DFT results

## rutile magnesium difluoride, F-site O, under +1.5% of biaxial strain in the (001) plane, 1 in 16
PBE+D3(BJ) results
total magnetization of the cell: 1 μ_B
highest spin magnetic moment among all atomic sites: 0.987 μ_B

## Mg3ZnO4 [P4/mmm], (110) surface, 4.2 Å film
PBE results
theoretical band gap: 2.33 eV

## YNbO4 (yttrium orthoniobate) [P2/c]
SCAN results
remark: doubtful: it includes the strain energy of another functional's geometry
E_form: -3.44 eV per atom

## Rb2Cs2Se3S3 [Cm]
PET-MAD-S 1.6 (machine-learned potential) results
E_form: -1.00 eV per atom

## CaH2 (calcium dihydride) [Fm-3m], (110) surface plane, 22.8 Å film
HSE06 results
VBM depth below vacuum: 3.13 eV

## ScNbB2 (100) [Pmn21], 9.5 Å film
PBE results
average DOS within approximately ±0.2 eV of the Fermi level: 0.586 states/eV per atom

## ScGaP2O8 [P-4]
PBE results
remark: doubtful: it includes the strain energy of another functional's geometry
E_form: -2.45 eV per atom

## FeSi-type cobalt monosilicide, neutral antisite Si on the Co sublattice, 32-atom cell
PBE results
remark: doubtful
total magnetization of the cell: 0.250 μ_B
highest spin magnetic moment among all atomic sites: 0.020 μ_B

## Fe2CoNi (110) [Pmmm], 5.9 Å film
EAM (force field) results
surface energy per unit area: 1.59 J/m^2

## TaTi3Si4 [Pmmm], neutral antisite Ti on the Ta sublattice, 32-atom cell, from the pure elements
MACE-MPA-0 (machine-learned potential) results
defect formation enthalpy ΔH_f: -0.67 eV

## Ag4WO4 [I4/mmm]
PBE results
remark: doubtful: it includes the strain energy of another functional's geometry
E_form: -0.64 eV per atom

## RbPb2PBr2 [P-6m2], P-site Ge, 1 in 4
r2SCAN results
a: 4.268 angstrom
unit cell dimension c: 12.49 angstrom
mean dopant-site bond length (CN = 6): 2.999 angstrom
volumetric strain based on volume per atom: 0.626 %

## PtFeNi6 [Fm-3m]
PBE results
net magnetization: 0.87 μB/atom

## Sc2Se2Te, ultrathin sheet
PBEsol results
theoretical maximum gap around the Fermi energy: 0.927 eV
theoretical energy of the lowest unoccupied state relative to the highest occupied state: 0.927 eV

## Cu2Sb [P4/nmm], (100) surface, 8.1 Å film
PET-OMat-S (machine-learned potential) results
surface energy per unit area: 0.87 J/m^2

## rutile titania [P42/mnm]
HSEsol results
theoretical maximum gap around the Fermi energy: 3.300 eV
theoretical energy of the lowest unoccupied state relative to the highest occupied state: 3.300 eV
observed: band gap 3.0 eV (rutile, bulk)

## PbSnS2 (10-10) [R-3m], 6.0 Å film
PBE results
surface energy per unit area: 0.28 J/m^2

## Au3Li [Pm-3m], (111) surface, 9.2 Å film
LDA results
remark: doubtful: it includes the strain energy of another functional's geometry
surface energy per unit area: 1.17 J/m^2

## BiSbTe3 [P21/m], ultrathin sheet, 1 layer
HSEsol results
theoretical band gap: 1.22 eV

## MgCd2Zn3O6 [P3m1], neutral Zn-site vacancy (site 1 of 3), 36-atom cell, from the pure elements
PET-OMat-S (machine-learned potential) results
defect formation enthalpy ΔH_f: 5.22 eV

## BiInSe3 [R3m], ultrathin sheet, 3 layers
PBEsol+D3(BJ) results
remark: doubtful
E_vac − E_CBM: 5.50 eV

## TaWGe2Si2, thin film exposing the (100) face, about 8 Å thick (on the ordered crystal's own axes), with C for the outermost Ge
PBEsol results
average DOS within approximately ±0.2 eV of the Fermi level: 0.528 states/eV per atom

## marcasite-type iron diselenide (010) [Pnnm], 11.6 Å film
PET-OMat-S (machine-learned potential) results
surface energy per unit area: 0.83 J/m^2

## orthorhombic CaZrO3 [Pnma], (100) surface, 11.6 Å film
SevenNet-0 (machine-learned potential) results
surface energy per unit area: 1.08 J/m^2